Computed values

cubic MgTl$_6$Cl$_8$ [Fm$\bar{3}$m] by DFT (r2SCAN) => electronic permittivity by r2SCAN 3.61
monoclinic Bi$_2$GaBa [C2/c] by r²SCAN+rVV10 => formation energy -0.59 eV per atom
wurtzite InSb [P6$_3$mc] by QSGW => calculated band gap 0.43 eV [experiment: InSb (sphalerite, F-43m): band gap 0.18 eV (at Γ)]
trigonal Fe$_5$Si [P$\bar{3}$m1] by r²SCAN+rVV10 => largest atomic moment 2.71 μB, magnetisation 2.12 T, size of the spin polarisation at Fermi level 47 %, lead of parallel spins over the best other order 51 meV per magnetic atom
Al4 Ni1 Si2 Tb2 [I4/mmm] by DFT (r2SCAN) (remark: 4f moments left out) => net magnetic moment 0.00 μB per atom
orthorhombic Hf$_4$SiC$_2$ [Cmcm], (1 3 0) slab by the study of adsorption in HSE06+D4 (starting from r²SCAN's structures) => adsorption energy of CO by HSE06+D4 -2.29 eV
hexagonal Bi$_2$Si$_3$O$_9$ [P6$_3$/m], (0001) slab by DFT (r2SCAN) => semilocal electron affinity 0.45 eV, semilocal ionisation energy 4.90 eV
rhombohedral Al$_2$GaAg [R$\bar{3}$m] by DFT (r2SCAN) => volume 16.6 Å³ per atom